Calculated properties

aluminum (Al) (Fm-3m), in shear on (111) along [-1-12], other stresses relaxed
functional: r2SCAN
separation of the neighboring aluminum atoms pulled apart most when sheared to 0% strain: 2.820 Å
separation of the neighboring aluminum atoms pulled apart most when sheared to 1.4% strain: 2.830 Å
separation of the neighboring aluminum atoms pulled apart most when sheared to 3.5% strain: 2.846 Å
separation of the neighboring aluminum atoms pulled apart most when sheared to 7% strain: 2.879 Å
separation of the neighboring aluminum atoms pulled apart most when sheared to 10.5% strain: 2.919 Å
separation of the neighboring aluminum atoms pulled apart most when sheared to 14% strain: 2.966 Å